Calculated properties

reaction Hdmap* → dmap* + H* on Al-terminated NiAl(100), Hdmap: 1-dimethylamino-2-propanol, dmap: 1-dimethylamino-2-propoxide / rev-vdW-DF2 (remark: this method missed its lab check) / activation barrier from the adsorbed reactant: 0.12 eV / energy of the transition state relative to the gas-phase reactant: -1.50 eV
*CH<sub>3</sub>OH → *CH<sub>3</sub>O + *H on Rh(111) predosed with fluorine to 11.9 atoms nm⁻², 1.01 nm² cell / optB88-vdW//rev-vdW-DF2 (remark: the same calculation in rev-vdW-DF2 missed its lab check on clean surfaces' barriers) / activation barrier from the adsorbed reactant: 2.15 eV / reverse activation barrier from the separately adsorbed products: 0.68 eV / energy of the transition state relative to the gas-phase reactant: 0.64 eV / energy of the transition state less that on the clean surface, both relative to the gas: 0.49 eV
reaction MoH2Cp2* → MoH2(cyclo[CCHCHCHCH])(Cp)* + H* on Mo(110) precovered with 11.4 O per nm², 1.75 nm² cell / optB88-vdW//rev-vdW-DF2 (remark: the same calculation in rev-vdW-DF2 missed its lab check on clean surfaces' barriers; an adsorbate's ring lies on the surface, and has nearly left its metal; the layer has a lower arrangement that the search missed; the barrier may be far too high, as the path may not begin at the reactant's lowest pose) / activation barrier from the adsorbed reactant: 1.04 eV
reaction Ru(C2H5)Cp(CO)2* → Ru(C2H4)Cp(CO)2* + H* on Ru(10-15) precovered with 11.8 H per nm², 1.69 nm² cell / r2SCAN+rVV10//rev-vdW-DF2 (remark: the same calculation in rev-vdW-DF2 missed its lab check on clean surfaces' barriers; the barrier may be too high, as the path starts above the reactants' lowest state) / activation barrier from the adsorbed reactant: 1.35 eV / energy of the transition state relative to the gas-phase reactant: -1.24 eV